bare TiN(100), reaction [CH3O]* + Mo(cht)(CO)3 → [CH3O]Mo(cht)(CO)2* + CO (Mo(cht)(CO)3 = tricarbonyl(cycloheptatriene)molybdenum) at a full inhibitor layer of trimethoxy(propyl)silane (bound by Si(nPr)(OMe)3 → SiC5H13O2* + CH3O*; 1.7 per nm²), less one molecule per cell,, 1.78 nm² cell, gas at 10 Pa by transition-state theory on r2SCAN+rVV10 (remark: not checked against measurements; a spectator ligand has slipped on or left its metal; an unconfirmed saddle; the separated products may be too high; with estimated vibrations) => log10(net TOF / s⁻¹) at 150 °C, without competing reactions -8.8, log10(net TOF / s⁻¹) at 250 °C, without competing reactions -3.9, log10(net TOF / s⁻¹) at 350 °C, without competing reactions -0.7
bare Ru(0001), reaction AlHMe2 → AlCH3* + H* + CH3* (in which further bonds part too; AlHMe2 = hydridodimethylaluminium), 1.01 nm² cell by RPBE//r2SCAN+rVV10 (remark: not checked against measurements) => reaction energy to the adsorbed products relative to the separated reactants (annealed surface) -2.26 eV
amorphous SiO2 with 4.1 OH/nm², bis(ethylcyclopentadienyl)ruthenium adsorbed on a full inhibitor layer of (tert-butyl)(dimethylamino)dimethylsilane (bound by SiMe2(tBu)(NMe2) + H* → SiC6H15* + C2H7N; 2.1 per nm²), supercell area 1.45 nm², p_gas = 10 Pa by transition-state theory on HSE06-D3(BJ)//r2SCAN+rVV10 (remark: not checked against measurements; one patch of a glass that a learned potential made; the slab has a lower form; with estimated vibrations) => log10 of the equilibrium site occupancy (fraction of sites) by the intact molecule at 250 °C, neglecting reactions -6.6
clean W(110), isopropoxodimethylaluminium adsorbed on a full inhibitor layer of aniline (bound by aniline → C6H6N* + ½ H2; 2.7 per nm²), less one molecule per cell,, supercell area 1.48 nm², p_gas = 10 Pa by transition-state theory on rev-vdW-DF2//r2SCAN+rVV10 (remark: not checked against measurements; with estimated vibrations) => log10 of the equilibrium site occupancy (fraction of sites) by the intact molecule at 250 °C, neglecting reactions 0.0
fluorine-functionalized amorphous HfO2 at a coverage of 6.7 F/nm², reaction Ru(tmm)(CO)3 → Ru(tmm)(CO)2* + CO (Ru(tmm)(CO)3 = tricarbonyl(trimethylenemethane)ruthenium) at a full inhibitor layer of aniline (bound by aniline → aniline*; 3.3 per nm²), less one molecule per cell,, supercell area 1.19 nm², p_gas = 10 Pa by transition-state theory on ωB97M-V//r2SCAN+rVV10 (remark: not checked against measurements; one patch of a glass that a learned potential made; the slab has a lower form; with estimated vibrations) => log10(net TOF / s⁻¹) at 150 °C, without competing reactions -13.8, log10(net TOF / s⁻¹) at 250 °C, without competing reactions -11.4, log10(net TOF / s⁻¹) at 350 °C, without competing reactions -9.7